Computed values

SnSc3CN (space group P-3m1) by DFT (r2SCAN) -> reflectance (450 nm) 40 %, reflectance (550 nm) 47 %, reflectance (633 nm) 51 %, reflectance (650 nm) 52 %
Sc3Sb2Te (space group P63/mmc) by r²SCAN+rVV10 -> reflectance (450 nm) 41 %, reflectance (550 nm) 39 %, reflectance (633 nm) 36 %, reflectance (650 nm) 35 %
U2N3 (space group P-3m1) by DFT (r2SCAN) -> reflectance (450 nm) 38 %, reflectance (550 nm) 33 %, reflectance (633 nm) 27 %, reflectance (650 nm) 26 %
Ti2Cr (space group I4/mmm) by DFT (r2SCAN) -> reflectance (450 nm) 47 %, reflectance (550 nm) 54 %, reflectance (633 nm) 55 %, reflectance (650 nm) 54 %
La2MgNi4Ge3 (space group P-4m2) by DFT (r2SCAN) -> reflectance (450 nm) 43 %, reflectance (550 nm) 50 %, reflectance (633 nm) 52 %, reflectance (650 nm) 53 %
CrIr2Ge (space group I4/mmm) by DFT (r2SCAN) -> reflectance (450 nm) 61 %, reflectance (550 nm) 57 %, reflectance (633 nm) 58 %, reflectance (650 nm) 57 %
In7Ir2Y (space group I4/mmm) by DFT (r2SCAN) -> reflectance (450 nm) 46 %, reflectance (550 nm) 58 %, reflectance (633 nm) 55 %, reflectance (650 nm) 54 %
VRu5Ga4 (space group P4/mmm) by DFT (r2SCAN) -> reflectance (450 nm) 53 %, reflectance (550 nm) 50 %, reflectance (633 nm) 49 %, reflectance (650 nm) 50 %
GaPtBa2 (space group R3m) by r²SCAN+rVV10 -> reflectance (450 nm) 42 %, reflectance (550 nm) 53 %, reflectance (633 nm) 55 %, reflectance (650 nm) 56 %
ScMg2Pd (space group F-43m) by DFT (r2SCAN) -> reflectance (450 nm) 44 %, reflectance (550 nm) 49 %, reflectance (633 nm) 45 %, reflectance (650 nm) 44 %
La3Ru2Al3 (space group C2/m) by DFT (r2SCAN) -> reflectance (450 nm) 51 %, reflectance (550 nm) 54 %, reflectance (633 nm) 56 %, reflectance (650 nm) 55 %
VMgB4 (space group P6/mmm) by DFT (r2SCAN) -> reflectance (450 nm) 39 %, reflectance (550 nm) 40 %, reflectance (633 nm) 45 %, reflectance (650 nm) 46 %
Ni3CaP2 (space group C2/m) by DFT (r2SCAN) -> reflectance (450 nm) 40 %, reflectance (550 nm) 46 %, reflectance (633 nm) 50 %, reflectance (650 nm) 50 %
Al3AuMg2 (space group P63/mmc) by DFT (r2SCAN) -> reflectance (450 nm) 71 %, reflectance (550 nm) 73 %, reflectance (633 nm) 73 %, reflectance (650 nm) 73 %
Nb2PtGa (space group P4/mmm) by DFT (r2SCAN) -> reflectance (450 nm) 58 %, reflectance (550 nm) 60 %, reflectance (633 nm) 63 %, reflectance (650 nm) 64 %
In6AuCa (space group P4/mmm) by DFT (r2SCAN) -> reflectance (450 nm) 71 %, reflectance (550 nm) 68 %, reflectance (633 nm) 68 %, reflectance (650 nm) 68 %
ZnY4Se3 (space group I4/mmm) by DFT (r2SCAN) -> reflectance (450 nm) 34 %, reflectance (550 nm) 37 %, reflectance (633 nm) 40 %, reflectance (650 nm) 42 %
SnPtPr (space group P-62m) by DFT (r2SCAN) -> reflectance (450 nm) 47 %, reflectance (550 nm) 49 %, reflectance (633 nm) 54 %, reflectance (650 nm) 53 %
Bi3Ba (space group C2/m) by r²SCAN+rVV10 -> reflectance (450 nm) 56 %, reflectance (550 nm) 55 %, reflectance (633 nm) 53 %, reflectance (650 nm) 53 %
SnIrFeTi (space group F-43m) by DFT (r2SCAN) -> reflectance (450 nm) 50 %, reflectance (550 nm) 47 %, reflectance (633 nm) 49 %, reflectance (650 nm) 50 %
IrRhO4 (space group Cmmm) by DFT (r2SCAN) -> reflectance (450 nm) 30 %, reflectance (550 nm) 22 %, reflectance (633 nm) 24 %, reflectance (650 nm) 25 %
Al4NiLa (space group Cmcm) by DFT (r2SCAN) -> reflectance (450 nm) 57 %, reflectance (550 nm) 57 %, reflectance (633 nm) 58 %, reflectance (650 nm) 58 %
Ga2AuPdCa (space group P4/nmm) by DFT (r2SCAN) -> reflectance (450 nm) 59 %, reflectance (550 nm) 71 %, reflectance (633 nm) 72 %, reflectance (650 nm) 72 %
ZnNi3Ca2As4 (space group P-4m2) by DFT (r2SCAN) -> reflectance (450 nm) 37 %, reflectance (550 nm) 30 %, reflectance (633 nm) 36 %, reflectance (650 nm) 39 %
Mn2MoAl (space group P4/mmm) by DFT (r2SCAN) -> reflectance (450 nm) 51 %, reflectance (550 nm) 48 %, reflectance (633 nm) 47 %, reflectance (650 nm) 47 %
SnBeTh (space group P63/mmc) by DFT (r2SCAN) -> reflectance (450 nm) 46 %, reflectance (550 nm) 47 %, reflectance (633 nm) 49 %, reflectance (650 nm) 51 %
CrFe2Rh (space group Pmm2) by DFT (r2SCAN) -> reflectance (450 nm) 59 %, reflectance (550 nm) 61 %, reflectance (633 nm) 61 %, reflectance (650 nm) 61 %
Y2RuSn2 (space group C2/m) by DFT (r2SCAN) -> reflectance (450 nm) 41 %, reflectance (550 nm) 46 %, reflectance (633 nm) 51 %, reflectance (650 nm) 50 %
Ga2InMg8 (space group C2/m) by DFT (r2SCAN) -> reflectance (450 nm) 81 %, reflectance (550 nm) 79 %, reflectance (633 nm) 76 %, reflectance (650 nm) 75 %
Pt3SmB (space group P4mm) by DFT (r2SCAN) -> reflectance (450 nm) 58 %, reflectance (550 nm) 61 %, reflectance (633 nm) 63 %, reflectance (650 nm) 62 %
AgRuLa2C (space group P4/mmm) by DFT (r2SCAN) -> reflectance (450 nm) 43 %, reflectance (550 nm) 55 %, reflectance (633 nm) 60 %, reflectance (650 nm) 58 %
Au5Ag4 (space group I4/mmm) by DFT (r2SCAN) -> reflectance (450 nm) 53 %, reflectance (550 nm) 81 %, reflectance (633 nm) 92 %, reflectance (650 nm) 93 %